Calculated properties

Within optB88-vdW//r2SCAN+rVV10, MoOCl4 adsorbed on a full inhibitor layer of aniline (bound by aniline → C6H6N* + ½ H2; 2.7 per nm²) on clean (110) facet of W (in-plane cell area 1.48 nm²) (remark: not checked against measurements; the inhibitors move aside, over an unknown barrier) is found to have a non-dissociative adsorption energy (negative if bound) of -3.03 eV.
Within transition-state theory on rev-vdW-DF2//r2SCAN+rVV10, tricarbonyl(trimethylenemethane)ruthenium adsorbed on a full inhibitor layer of (dimethylamino)trimethylsilane (bound by SiMe3(NMe2) → SiC3H9* + C2H6N*; 1.1 per nm²) on (2×2) oxygen-covered Ru(0001) surface (¼ ML in threefold hcp sites) (1.76 nm² slab cell, gas phase at 10 Pa) (remark: not checked against measurements; the inhibitors move aside, over an unknown barrier; with estimated vibrations) is found to have a common logarithm of the fraction of sites occupied by the intact molecule at equilibrium at 250 °C, disregarding reactions of -1.7.
TiI4 adsorbed on bare Cu(111) (0.88 nm² cell) was studied in transition-state theory on r2SCAN+rVV10, where its Arrhenius activation energy of molecular desorption at 250 °C equals 3.13 eV, its log10(ν_des / s⁻¹) for desorption of the intact molecule at 250 °C equals 16.9, its log10 of the rate constant for non-dissociative desorption in s⁻¹ at 150 °C equals -20.3, its log10 of the rate constant for non-dissociative desorption in s⁻¹ at 250 °C equals -13.2, its log10 of the rate constant for non-dissociative desorption in s⁻¹ at 350 °C equals -8.4 and its log10 of the rate constant for non-dissociative desorption in s⁻¹ at 450 °C equals -4.9.
(cyclopentadienyl)trimethoxohafnium adsorbed on a full inhibitor layer of (dimethylamino)trimethylsilane (bound by SiMe3(NMe2) + H* → SiC3H9* + C2H7N; 2.5 per nm²), less one molecule per cell, on non-crystalline HfO2 with 6.7 surface OH groups per square nanometer (in-plane cell area 1.19 nm²) was studied in ωB97M-V//r2SCAN+rVV10 (remark: not checked against measurements; one patch of a glass that a learned potential made), where its non-dissociative adsorption energy (negative if bound) equals -1.77 eV.
The reaction [C8H17S]* + MoO2Cl2 → Cl* + [C8H17S]MoO2Cl* at a full inhibitor layer of 1-octanethiol (bound by OctSH → C8H17S* + ½ H2; 5.6 per nm²), less one molecule per cell, on clean (100)-oriented TiN surface (1.78 nm² slab cell, gas phase at 10 Pa) was studied in transition-state theory on r2SCAN+rVV10 (remark: not checked against measurements; from a constrained structure, not a true saddle; in the adsorbed product the ligand only bridges to the surface; other bonds change too; the reference layer relaxed to a lower form; the top may be a constrained point on the way into the layer; the top of the way in, as none of the reaction's own was located; with estimated vibrations), where its log10 kr (reverse reaction, kr in s⁻¹) at 400 °C equals -6.0.
Within transition-state theory on HSE06-D3(BJ)//r2SCAN+rVV10, the reaction O-H* + Ru(acac)2(CO)2 → O-Ru(acac)(CO)2* + Hacac (Ru(acac)2(CO)2 = bis(acetylacetonato)dicarbonylruthenium) at a full inhibitor layer of acetic acid (bound by AcOH + OH* → C2H3O2* + H2O; 0.7 per nm²) on model SiOCH: methylated a-SiO2, 2.8 Si-CH3 nm⁻², 1.4 OH nm⁻² (1.45 nm² slab cell, gas phase at 10 Pa) (remark: not checked against measurements; crowded by its periodic images; from a constrained structure, not a true saddle; one patch of a glass that a learned potential made; the slab may have a lower form; the top may be a constrained point on the way into the layer; with estimated vibrations) is found to have an Arrhenius activation energy of the reaction from the adsorbed state at 250 °C of 2.02 eV and a log10 of the forward rate constant from the adsorbed state (s⁻¹) at 250 °C of -7.8.
Within ωB97M-V//r2SCAN+rVV10, the reaction N-H* + Si(NCO)4 → N-Si(NCO)3* + HNCO on amorphous Si3N4 with 4.3 NH2 and 4.3 NH per nm² (1.16 nm² cell) (remark: r2SCAN+rVV10 missed its lab check on barriers; its edge-sharing tetrahedra may be unusually reactive; one patch of a glass that a learned potential made; the slab has a lower form) is found to have an activation energy Ea referenced to the adsorbed state of 0.43 eV and an ETS relative to the separated reactants of -0.64 eV.